Simulation summary

Compound, Symmetry, Case, experiment, Theory, Remark, Surface energy σ [J m-2]
NbGaSi (110), "Fdd2, orthorhombic", -, -, r²SCAN, -, 1.80
BaBi2O6, P-31m, (10-11) surface, -, r²SCAN, -, 0.71
IrB (11-20), "P-6m2, hexagonal", -, -, r²SCAN, -, 2.27
Co5Al4Ge, P4/mmm, (001) surface, -, r²SCAN, -, 1.67
Sb5Se5S2 (001), "C2/m, monoclinic", -, -, r²SCAN, -, 0.10
LaScNiP2, P-3m1, "(01-12) surface, no spin", -, r²SCAN, -, 1.31
Ba3NbO6, P1, (011) surface, -, r²SCAN, -, 0.55
ζ-Cu10Sb3 (21-30), -, -, -, r²SCAN, -, 0.73
MoIr2, Pnma, (010) surface, -, r²SCAN, -, 2.89
Ti4Ni4Ge7 (411), "I4/mmm, tetragonal", spin-restricted, -, r²SCAN, -, 1.57
perovskite-type LuRh3B (110), -, -, -, PBEsol, -, 2.46
Sc2CuGa8 (113), "P4/mmm, tetragonal", -, -, r²SCAN, -, 0.80
Sc3Ni2Ir, P-3m1, (01-14) surface, -, r²SCAN+rVV10, -, 1.78
BiIn3Te2 (211), "I4/mmm, tetragonal", -, -, r²SCAN, -, 0.35
Mg6AuIn3 (110), "P4/mmm, tetragonal", -, -, r²SCAN, -, 0.70
Au7Sb (210), "Fm-3m, cubic", -, -, r²SCAN, -, 0.59
La3Pd4Ga4 (103), "Immm, orthorhombic", -, -, r²SCAN, -, 1.11
L12 PdCu3, Pm-3m, (111) surface, -, r²SCAN, -, 1.51
BeIn2Se4, I-4, (101) surface, -, r²SCAN+rVV10, may be polar, 0.59
rhombohedral C60 polymer (C), R-3m, (01-15) surface, "C (graphite, P63/mmc): mean surface energy = 0.11 J/m² (powder)", r²SCAN+rVV10, -, 0.09
PtSe4 (100), "P21/c, monoclinic", -, -, r²SCAN+rVV10, -, 0.20
G-phase Hf6Co7Al16 (111), -, -, -, r²SCAN+rVV10, -, 2.26
RuIr2, Immm, (101) surface, -, r²SCAN, -, 2.63
Gd24ScGa7O48 (021), "Cm, monoclinic", -, -, r²SCAN, -, 1.04